{"compound": "Sr2Au2Ge3", "space_group": "Cmcm", "method": "r2SCAN meta-GGA", "principal component of the electric field gradient at the gold site [×10²¹ V/m²]": 13.0, "asymmetry parameter η of the Au EFG tensor": 0.77, "magnitude of CQ(Au) [MHz]": 173, "highest-frequency Au NQR line [MHz]": 94.4}
{"compound": "Li2CuP2O7", "space_group": "C2/c", "system": "at 300 K", "method": "r2SCAN meta-GGA", "frequency at 90% cumulative lattice thermal conductivity for 100 nm grains [cm⁻¹]": 287}
{"compound": "tetragonal Pd3AgAu4", "space_group": "I4/mmm, no. 139", "system": "197Au Mössbauer spectroscopy", "method": "r2SCAN meta-GGA", "gold quadrupole splitting Δ [mm/s]": -0.36, "principal component of the electric field gradient at the gold site [×10²¹ V/m²]": -3.04, "asymmetry parameter η of the Au EFG tensor": 0.89}
{"compound": "tetragonal MgRuSbO6", "space_group": "P42nm, no. 102", "method": "r2SCAN + spin-orbit coupling", "Ru orbital moment for magnetization along the c axis [μ_B]": -0.013, "Ru orbital moment for magnetization along the a axis [μ_B]": -0.017}